Relaxed structures from a DFT study of B on Ga's site at the Sb core of the 30° Shockley partial in GaSb (F-43m)

They can include metastable forms and reference structures, such as a clean host or a free molecule. Learned potentials proposed many of the starting structures, and made any amorphous part.

The defect in the dipole's cell (BGa287Sb288, charge -2), relaxed in r2SCAN:
576
Lattice="23.1983 -21.2788 1.0439 21.9976 21.2788 -0.9209 0 0 17.3492" pbc="T T T"
Sb 13.516 10.153 -0.379
Ga 31.082 11.105 -0.313
Sb 18.595 6.625 -0.193
Sb 26.134 6.632 -0.164
Ga 21.106 7.508 -0.159
Ga 28.628 7.523 -0.223
Sb 21.087 10.164 -0.175
Sb 28.6 10.178 -0.227
Ga 16.037 11.04 -0.244
Ga 23.595 11.052 -0.17
Sb 16.068 13.707 -0.216
Ga 26.113 14.602 -0.165
Sb 23.71 3.088 -0.078
Ga 18.652 3.968 -0.119
Ga 26.202 3.978 -0.107
Sb 23.608 13.709 -0.133
Ga 18.591 14.59 -0.143
Sb 18.658 17.249 -0.055
Sb 26.156 17.255 -0.089
Ga 23.834 0.434 0.045
Ga 21.183 18.149 -0.027
Ga 16.219 0.432 0.121
Ga 29.063 -3.1 0.264
Ga 13.96 -3.047 0.349
Sb 31.694 -7.516 0.436
Sb 34.226 -3.883 0.433
Sb 13.683 -0.385 0.405
Ga 11.554 -6.626 0.494
Ga 34.211 -6.571 0.537
Sb 11.506 -3.979 0.489
Sb 9.075 -7.538 0.641
Ga 6.665 -3.138 0.761
Ga 36.772 -3.039 0.93
Sb 6.866 -0.479 0.918
Ga 4.392 0.447 1.017
Sb 44.58 -0.461 1.188
Ga 42.111 0.448 1.25
Sb 4.598 3.107 1.304
Sb 36.932 -0.392 1.406
Ga 7.149 3.976 1.377
Sb 7.193 6.64 1.482
Ga 37.317 4.058 1.621
Sb 37.356 6.697 1.655
Ga 9.735 7.473 1.695
Sb 34.831 3.224 1.823
Ga 32.362 7.581 1.795
Sb 32.342 10.22 1.822
Ga 12.258 11.085 1.757
Sb 12.37 2.722 1.938
Sb 14.779 6.56 1.877
Sb 29.889 6.644 1.935
Sb 17.299 10.146 1.936
Ga 14.811 3.875 1.98
Ga 29.947 3.987 2.003
Sb 22.378 6.629 2.015
Ga 17.297 7.475 1.96
Ga 24.879 7.516 2.005
Sb 24.854 10.171 1.994
Ga 19.816 11.04 1.99
Ga 27.353 11.066 1.952
Sb 19.841 13.703 2.027
Sb 27.359 13.72 1.989
Ga 22.355 14.596 2.044
Sb 32.518 -0.438 2.128
Sb 19.942 3.092 2.068
Sb 27.463 3.09 2.065
Ga 22.441 3.974 2.077
Sb 22.416 17.255 2.13
Ga 24.93 18.158 2.104
Sb 25.128 -0.454 2.21
Sb 17.608 -0.446 2.237
Ga 20.091 0.441 2.212
Ga 27.619 0.435 2.166
B 12.571 0.387 2.347
Sb 20.264 -18.165 2.382
Ga 22.773 -17.27 2.35
Sb 22.837 -14.613 2.431
Ga 25.35 -13.729 2.445
Ga 22.828 -6.641 2.44
Sb 22.767 -3.987 2.368
Ga 17.729 -3.096 2.384
Ga 25.269 -3.107 2.373
Ga 17.849 -13.699 2.492
Sb 25.371 -11.07 2.475
Sb 17.851 -11.049 2.516
Ga 20.352 -10.173 2.472
Ga 27.889 -10.195 2.524
Sb 20.327 -7.52 2.453
Sb 27.878 -7.534 2.495
Ga 15.304 -6.64 2.526
Sb 15.246 -3.99 2.469
Sb 30.352 -3.986 2.477
Ga 32.86 -3.057 2.529
Ga 12.84 -10.172 2.632
Sb 12.811 -7.525 2.643
Ga 30.395 -6.649 2.577
Sb 32.948 -11.12 2.69
Sb 35.477 -7.511 2.742
Ga 10.35 -3.035 2.703
Ga 34.806 0.709 2.657
Ga 7.856 -6.652 2.84
Sb 7.887 -4.008 2.908
Ga 38.009 -6.659 2.983
Sb 38.064 -3.996 3.071
Ga 8.212 0.449 3.054
Ga 40.614 -3.13 3.167
Sb 3.108 -0.451 3.174
Sb 10.643 -0.492 3.323
Ga 0.622 0.448 3.259
Sb 40.882 -0.474 3.402
Ga 38.418 0.392 3.506
Sb 8.402 3.081 3.562
Sb 38.54 3.084 3.731
Ga 36.108 7.582 3.834
Ga 10.993 3.805 3.926
Sb 11.007 6.515 3.883
Ga 33.626 4.179 3.983
Sb 33.589 6.787 3.976
Ga 13.508 7.478 4.01
Sb 13.516 10.162 3.953
Ga 31.095 11.07 4.021
Sb 18.602 6.632 4.143
Ga 28.634 7.525 4.11
Sb 28.601 10.174 4.109
Ga 16.036 11.05 4.091
Sb 16.061 13.72 4.122
Sb 16.175 3.079 4.172
Sb 31.209 3.095 4.155
Ga 18.671 3.979 4.22
Ga 26.202 3.971 4.229
Sb 26.142 6.627 4.17
Ga 21.111 7.513 4.175
Sb 21.09 10.169 4.16
Ga 23.597 11.057 4.165
Sb 23.61 13.713 4.202
Ga 18.585 14.594 4.199
Ga 26.114 14.609 4.171
Sb 13.798 -0.36 4.301
Ga 31.275 0.412 4.307
Sb 23.711 3.087 4.256
Sb 18.644 17.254 4.294
Sb 26.163 17.265 4.25
Ga 21.168 18.153 4.313
Sb 28.807 -0.457 4.388
Sb 21.376 -0.449 4.384
Ga 16.33 0.432 4.379
Ga 23.864 0.434 4.368
Sb 24.011 -18.164 4.509
Ga 26.54 -17.276 4.524
Sb 19.006 -3.985 4.549
Ga 21.498 -3.102 4.523
Ga 19.023 -17.27 4.57
Sb 19.085 -14.611 4.641
Sb 26.604 -14.615 4.614
Ga 21.587 -13.725 4.608
Sb 21.601 -11.067 4.637
Ga 24.109 -10.186 4.639
Sb 24.09 -7.529 4.618
Ga 26.6 -6.655 4.648
Ga 19.068 -6.636 4.619
Sb 26.543 -3.999 4.566
Ga 29.049 -3.104 4.607
Ga 13.962 -3.045 4.595
Ga 29.131 -13.739 4.684
Sb 29.16 -11.072 4.708
Ga 16.601 -10.167 4.695
Sb 16.574 -7.52 4.679
Sb 14.109 -11.06 4.772
Ga 31.689 -10.197 4.83
Sb 31.699 -7.515 4.772
Sb 11.531 -4.046 4.847
Sb 34.243 -3.886 4.768
Ga 11.586 -6.683 4.86
Ga 34.218 -6.574 4.87
Sb 9.09 -7.566 4.98
Ga 6.668 -3.1 5.104
Ga 36.812 -3.083 5.244
Sb 6.873 -0.434 5.213
Ga 34.891 0.704 5.17
Ga 4.388 0.448 5.351
Sb 44.534 -0.455 5.534
Ga 42.051 0.448 5.623
Sb 4.591 3.108 5.646
Sb 37.171 -0.462 5.688
Ga 7.136 3.983 5.724
Sb 7.189 6.644 5.822
Ga 37.343 4.065 5.91
Sb 37.364 6.702 5.977
Ga 9.738 7.456 6.017
Sb 34.872 3.202 6.072
Ga 12.255 11.084 6.092
Sb 12.313 3.014 6.199
Sb 14.799 6.601 6.208
Ga 32.354 7.584 6.182
Sb 32.343 10.218 6.184
Ga 14.84 3.928 6.296
Ga 29.937 3.987 6.302
Sb 22.377 6.625 6.35
Sb 29.882 6.643 6.274
Ga 17.316 7.498 6.296
Ga 24.877 7.507 6.338
Sb 17.307 10.162 6.27
Sb 24.844 10.16 6.329
Ga 19.824 11.044 6.326
Ga 27.343 11.043 6.289
Sb 27.334 13.691 6.327
Sb 32.741 -0.379 6.411
Sb 19.95 3.09 6.405
Sb 27.456 3.088 6.405
Ga 22.447 3.971 6.416
Sb 19.845 13.703 6.361
Ga 22.357 14.596 6.379
Ga 24.92 18.157 6.437
Sb 17.631 -0.455 6.548
Ga 20.11 0.439 6.533
Ga 27.572 0.433 6.546
Sb 22.411 17.253 6.462
Sb 25.096 -0.459 6.569
Ga 12.561 0.381 6.601
Sb 20.251 -18.163 6.725
Ga 22.764 -17.269 6.691
Sb 22.763 -3.989 6.707
Ga 17.744 -3.105 6.711
Ga 25.264 -3.111 6.713
Sb 22.831 -14.61 6.771
Ga 17.856 -13.699 6.823
Ga 25.347 -13.725 6.783
Sb 25.371 -11.065 6.813
Ga 20.353 -10.172 6.809
Sb 20.325 -7.52 6.791
Sb 27.886 -7.523 6.834
Ga 15.314 -6.625 6.842
Ga 22.826 -6.642 6.779
Sb 15.251 -3.964 6.757
Sb 30.374 -3.963 6.809
Sb 17.854 -11.05 6.853
Ga 27.891 -10.187 6.866
Ga 30.407 -6.632 6.911
Ga 32.888 -3.017 6.851
Sb 32.95 -11.13 7.021
Ga 12.862 -10.235 6.966
Sb 12.858 -7.606 6.969
Sb 35.471 -7.511 7.082
Ga 10.329 -3.26 7.099
Ga 7.828 -6.704 7.166
Sb 7.828 -4.067 7.25
Ga 38.001 -6.656 7.332
Sb 38.043 -3.989 7.436
Ga 40.587 -3.115 7.514
Sb 3.086 -0.452 7.49
Ga 7.949 0.448 7.492
Ga 0.619 0.453 7.569
Sb 10.316 -0.675 7.717
Sb 40.763 -0.449 7.782
Ga 38.278 0.489 7.935
Sb 8.398 3.067 7.905
Sb 38.507 3.151 8.082
Sb 10.989 6.558 8.244
Ga 36.118 7.548 8.176
Ga 10.982 3.867 8.297
Ga 33.639 4.01 8.296
Sb 33.626 6.666 8.302
Ga 13.51 7.484 8.347
Sb 13.516 10.167 8.29
Sb 28.596 10.161 8.447
Ga 16.04 11.047 8.427
Ga 31.078 11.08 8.36
Sb 16.168 3.076 8.501
Sb 31.173 3.119 8.483
Sb 18.604 6.632 8.479
Sb 26.131 6.626 8.51
Ga 21.113 7.51 8.513
Ga 28.625 7.51 8.451
Sb 21.087 10.166 8.499
Ga 23.594 11.05 8.504
Sb 16.067 13.712 8.456
Sb 23.597 13.706 8.541
Ga 18.59 14.592 8.53
Ga 26.1 14.595 8.51
Ga 31.396 0.475 8.555
Sb 23.711 3.084 8.597
Ga 18.667 3.976 8.551
Ga 26.201 3.973 8.568
Sb 26.13 17.249 8.589
Sb 18.651 17.251 8.617
Ga 21.172 18.151 8.645
Sb 21.352 -0.451 8.733
Sb 28.902 -0.45 8.692
Ga 16.436 0.432 8.725
Ga 23.835 0.431 8.719
Sb 24.009 -18.162 8.845
Sb 13.985 -0.476 8.759
Ga 19.017 -17.261 8.915
Ga 26.535 -17.269 8.863
Ga 21.582 -13.72 8.948
Sb 19.003 -3.989 8.889
Sb 26.548 -3.989 8.904
Ga 21.493 -3.103 8.862
Ga 29.06 -3.102 8.941
Sb 19.076 -14.601 8.985
Sb 26.604 -14.61 8.951
Ga 29.134 -13.743 9.031
Sb 21.599 -11.061 8.978
Sb 29.16 -11.075 9.049
Ga 16.595 -10.17 9.029
Ga 24.109 -10.181 8.979
Sb 16.567 -7.515 9.011
Sb 24.091 -7.523 8.957
Ga 19.064 -6.641 8.96
Ga 26.604 -6.647 8.986
Ga 14.031 -3.133 8.961
Sb 14.112 -11.092 9.124
Sb 31.695 -7.518 9.109
Sb 34.227 -3.881 9.108
Ga 31.689 -10.201 9.163
Ga 11.615 -6.815 9.166
Ga 34.211 -6.57 9.211
Sb 11.621 -4.207 9.166
Sb 9.081 -7.569 9.314
Ga 6.625 -3.123 9.445
Ga 36.774 -3.037 9.603
Sb 6.67 -0.451 9.623
Ga 4.229 0.467 9.719
Sb 44.561 -0.459 9.847
Ga 42.097 0.449 9.915
Sb 4.574 3.111 9.989
Sb 36.939 -0.39 10.079
Ga 7.143 3.954 10.08
Sb 7.188 6.625 10.169
Ga 37.318 4.06 10.301
Sb 37.354 6.7 10.341
Ga 9.724 7.48 10.378
Ga 12.257 11.086 10.431
Sb 12.363 3.02 10.527
Sb 34.831 3.224 10.5
Sb 14.811 6.622 10.544
Ga 32.36 7.569 10.47
Sb 32.344 10.205 10.497
Ga 14.865 3.958 10.633
Sb 29.886 6.636 10.611
Ga 17.326 7.51 10.633
Sb 17.31 10.171 10.61
Ga 27.344 11.046 10.624
Sb 10.359 -0.69 10.711
Sb 19.943 3.09 10.743
Sb 27.46 3.087 10.742
Ga 29.944 3.981 10.679
Sb 22.376 6.626 10.69
Ga 24.876 7.508 10.68
Sb 24.845 10.161 10.668
Ga 19.825 11.051 10.665
Sb 19.839 13.709 10.702
Sb 27.339 13.694 10.659
Ga 22.349 14.596 10.72
Sb 32.52 -0.438 10.804
Ga 27.608 0.432 10.847
Ga 22.441 3.972 10.752
Sb 22.396 17.252 10.805
Ga 24.902 18.152 10.78
Sb 17.643 -0.454 10.931
Sb 25.112 -0.454 10.895
Ga 12.744 0.404 10.937
Ga 20.114 0.44 10.9
Ga 22.765 -17.266 11.027
Sb 22.758 -3.983 11.048
Sb 20.258 -18.164 11.057
Sb 22.833 -14.609 11.106
Ga 25.348 -13.727 11.122
Sb 20.32 -7.515 11.136
Ga 22.823 -6.638 11.118
Sb 15.275 -4 11.138
Ga 17.755 -3.106 11.058
Ga 25.262 -3.107 11.051
Ga 17.846 -13.691 11.171
Sb 25.37 -11.068 11.151
Sb 17.844 -11.037 11.199
Ga 20.347 -10.168 11.151
Ga 27.889 -10.195 11.206
Sb 27.878 -7.534 11.173
Ga 15.321 -6.65 11.197
Sb 30.352 -3.99 11.153
Ga 32.861 -3.058 11.205
Ga 12.862 -10.243 11.316
Sb 12.858 -7.616 11.33
Ga 30.397 -6.654 11.254
Ga 10.362 -3.279 11.301
Ga 34.811 0.709 11.332
Sb 32.944 -11.115 11.367
Sb 35.476 -7.51 11.416
Ga 7.834 -6.693 11.504
Sb 7.847 -4.055 11.57
Ga 38.009 -6.658 11.658
Sb 38.063 -3.995 11.746
Ga 40.613 -3.129 11.843
Ga 8.098 0.392 11.753
Sb 3.006 -0.458 11.867
Ga 0.548 0.455 11.942
Sb 40.888 -0.473 12.08
Ga 38.422 0.391 12.184
Sb 8.45 3.026 12.236
Sb 38.539 3.084 12.41
Ga 36.11 7.583 12.529
Ga 11.016 3.854 12.634
Sb 11 6.549 12.579
Sb 13.517 10.17 12.629
Ga 33.626 4.179 12.661
Sb 33.59 6.788 12.655
Ga 13.515 7.489 12.687
Ga 31.093 11.064 12.691
Sb 16.158 3.081 12.845
Sb 31.209 3.096 12.832
Sb 18.601 6.631 12.818
Sb 26.138 6.625 12.846
Ga 28.632 7.521 12.786
Sb 21.088 10.166 12.835
Sb 28.599 10.17 12.782
Ga 16.038 11.056 12.768
Ga 23.594 11.051 12.841
Sb 16.06 13.724 12.799
Ga 26.105 14.598 12.843
Sb 23.706 3.086 12.934
Ga 18.659 3.974 12.89
Ga 26.198 3.969 12.905
Ga 21.109 7.509 12.851
Sb 23.602 13.707 12.876
Ga 18.585 14.596 12.877
Sb 26.148 17.252 12.915
Ga 31.276 0.412 12.982
Sb 18.642 17.254 12.972
Ga 21.164 18.153 12.995
Sb 28.808 -0.458 13.063
Sb 21.349 -0.445 13.096
Ga 16.36 0.431 13.072
Ga 23.844 0.433 13.06
Sb 23.999 -18.163 13.187
Ga 19.02 -17.268 13.246
Ga 26.529 -17.269 13.21
Sb 18.997 -3.977 13.246
Sb 26.54 -3.997 13.242
Ga 21.491 -3.097 13.208
Sb 13.896 -0.455 13.207
Sb 19.082 -14.608 13.318
Sb 26.6 -14.611 13.293
Ga 21.585 -13.723 13.285
Sb 21.598 -11.065 13.314
Ga 24.106 -10.185 13.316
Sb 24.087 -7.528 13.294
Ga 26.598 -6.652 13.324
Ga 19.061 -6.629 13.306
Ga 14.009 -3.109 13.297
Ga 29.048 -3.105 13.283
Ga 29.134 -13.75 13.374
Sb 29.162 -11.08 13.388
Ga 16.594 -10.149 13.383
Sb 16.561 -7.497 13.381
Sb 34.244 -3.889 13.444
Sb 14.11 -11.06 13.484
Ga 31.691 -10.206 13.516
Sb 31.7 -7.522 13.452
Ga 11.591 -6.713 13.483
Ga 34.218 -6.578 13.548
Sb 11.567 -4.084 13.494
Sb 9.089 -7.574 13.644
Ga 6.646 -3.115 13.773
Ga 34.896 0.702 13.846
Ga 36.814 -3.085 13.921
Sb 6.78 -0.453 13.928
Ga 4.317 0.447 14.006
Sb 44.522 -0.457 14.237
Ga 42.042 0.445 14.314
Sb 4.592 3.098 14.316
Sb 37.176 -0.465 14.366
Ga 7.165 3.926 14.405
Sb 7.199 6.603 14.499
Ga 37.344 4.064 14.592
Sb 34.873 3.201 14.748
Sb 37.364 6.701 14.666
Ga 9.741 7.438 14.731
Sb 10.226 -0.615 14.83
Ga 12.255 11.077 14.775
Sb 12.354 2.998 14.881
Sb 14.805 6.617 14.885
Ga 32.355 7.594 14.858
Sb 17.311 10.168 14.946
Sb 32.34 10.231 14.862
Ga 14.845 3.952 14.978
Ga 29.938 3.993 14.978
Sb 22.373 6.624 15.028
Sb 29.883 6.649 14.951
Ga 17.32 7.506 14.97
Ga 24.875 7.507 15.014
Sb 24.845 10.162 15.005
Ga 19.827 11.047 15.002
Ga 27.344 11.05 14.962
Sb 19.849 13.705 15.038
Sb 27.341 13.699 14.995
Sb 32.744 -0.38 15.085
Sb 19.935 3.09 15.083
Sb 27.457 3.091 15.08
Ga 22.437 3.968 15.092
Ga 22.361 14.597 15.056
Sb 22.419 17.253 15.138
Ga 24.931 18.156 15.112
Sb 25.098 -0.457 15.247
Ga 27.574 0.435 15.22
Sb 17.548 -0.439 15.306
Ga 20.05 0.439 15.251
Sb 20.248 -18.165 15.4
Ga 22.76 -17.269 15.37
Sb 22.831 -14.611 15.447
Sb 22.76 -3.988 15.387
Ga 17.723 -3.088 15.405
Ga 25.262 -3.11 15.39
Ga 12.559 0.37 15.396
Ga 17.855 -13.695 15.501
Ga 25.346 -13.725 15.462
Sb 25.372 -11.065 15.488
Sb 17.852 -11.046 15.533
Ga 20.351 -10.17 15.488
Ga 27.891 -10.186 15.539
Sb 20.323 -7.518 15.472
Sb 27.887 -7.523 15.506
Ga 22.824 -6.641 15.456
Sb 30.375 -3.964 15.483
Sb 15.227 -3.936 15.511
Ga 32.889 -3.018 15.526
Ga 15.292 -6.598 15.555
Ga 30.408 -6.632 15.586
Ga 10.314 -3.097 15.649
Sb 32.95 -11.143 15.713
Ga 12.844 -10.176 15.66
Sb 12.817 -7.532 15.671
Sb 35.471 -7.517 15.761
Ga 7.836 -6.688 15.831
Sb 7.857 -4.055 15.897
Ga 38 -6.659 16.011
Sb 38.044 -3.992 16.114
Ga 8.181 0.381 16.13
Ga 40.588 -3.119 16.194
Sb 3.11 -0.456 16.189
Ga 0.639 0.449 16.266
Sb 40.764 -0.453 16.471
Ga 38.279 0.483 16.616
Sb 8.434 3.023 16.591
Sb 38.51 3.144 16.759
Sb 11.007 6.487 16.947
Ga 36.111 7.57 16.854
Ga 11.021 3.76 17.021
Ga 33.639 4.015 16.97
Sb 33.625 6.673 16.977
Ga 13.504 7.467 17.033
Ga 31.401 0.478 17.227
Sb 16.145 3.08 17.185
Sb 31.174 3.123 17.157
Sb 21.351 -0.451 17.412
Sb 28.909 -0.448 17.362
Sb 24.016 -18.165 17.518
Ga 26.543 -17.275 17.535
Ga 21.486 -3.103 17.541
Ga 19.019 -17.265 17.59
Sb 26.607 -14.615 17.625
Ga 21.584 -13.723 17.623
Sb 24.095 -7.525 17.63
Ga 19.058 -6.636 17.638
Sb 18.993 -3.984 17.572
Sb 26.552 -3.989 17.576
Sb 19.079 -14.606 17.658
Ga 29.137 -13.747 17.693
Sb 21.603 -11.065 17.651
Sb 29.161 -11.078 17.716
Ga 16.591 -10.167 17.709
Ga 24.111 -10.183 17.653
Sb 16.56 -7.514 17.699
Ga 26.607 -6.647 17.658
Sb 14.098 -11.061 17.805
Ga 31.688 -10.199 17.842
